Simulation summary

formula  symmetry  system  theory  remark  result  measured
ZrSnS$_3$Te  P3m1  V$_{\mathrm{S}}^{0}$ center (site 2 of 3), 24-atom host supercell  OFR2  -  electronic density of states near the Fermi level (within about 0.4 eV) 0.184 states/eV per atom  -
RbK₃In₄Sb₄H₄  R3m  -  PET-OMat-S (machine-learned potential)  -  elastic Debye temperature θ$_D$ 170.0 K  -
Sc$_2$TaNbGe$_2$  -  (001)-cut slab, roughly 15 angstroms thick  HSE06  -  computed electronic band gap 0.0 eV  -
MgC2  P42/mnm  (100) surface, 3.9 Å film  PBEsol  -  E$_{vac}$ − E$_{CBM}$ 3.4 eV  -
perovskite SrSnO$_3$  Pnma  -  HSE06  -  computed largest eigenvalue gap in the neighborhood of the Fermi level 3.598 eV; computed HOMO-LUMO energy gap ΔE$_{HL}$ 3.598 eV  optical gap = 4.06 eV (perovskite)
FeCN$_2$(11-20) slab  P6$_3$/mmc  t$_{film}$ = 7.6 Å  HSE06  not the ground state  VBM depth below vacuum 5.2 eV  -
TaCu$_3$Zn$_2$  P4/mmm  V$_{\mathrm{Zn}}^{0}$ center, 24-atom host supercell  HISS  -  electronic density of states near the Fermi level (within about 0.4 eV) 0.355 states/eV per atom  -
Gd2ZnO4  C2/m  -  SOGGA  -  largest atomic spin magnetic moment 6.781 μB  -
HgTeSe2  C2/m  -  rVV10  -  enthalpy of formation -0.1 eV atom⁻¹  -
Sc3Sb2Te  P63/mmc  neutral Te interstitial, 48-atom cell  LDA  -  electronic density of states near the Fermi level (within about 0.4 eV) 0.428 states/eV per atom  -
HfV$_3$Co$_4$Si$_4$  Pm  -  TASK  -  electronic density of states near the Fermi level (within about 0.4 eV) 0.639 states/eV per atom  -
Bi3InS6  Cmc21  neutral Bi vacancy (site 1 of 2), 40-atom cell  r²SCAN  -  mean radial displacement of the defect's first coordination shell (positive outward) -0.277 Å; displacement d$_{max}$ of the most displaced host atom 0.806 Å  -
InGaSTe  -  isolated sheet  HSE06  doubtful  E$_{vac}$ − E$_{CBM}$ 4.7 eV  -
Si$_2$C$_3$  Cm  Ge$_{\mathrm{C}}$ center (site 6 of 6), substitution level 1/30  HSE06  -  computed largest eigenvalue gap in the neighborhood of the Fermi level 1.512 eV; computed HOMO-LUMO energy gap ΔE$_{HL}$ 1.512 eV  -
Mn2PtNi5  Pbam  neutral Pt vacancy, 32-atom cell, from the pure elements  r²SCAN  -  energy of formation 2.8 eV  -
TeSe2  -  P substituting for Se in a sheet, 1 in 24  SCAN+rVV10  -  net spin magnetization integrated over the cell 1 μB; largest atomic spin magnetic moment 0.044 μB  -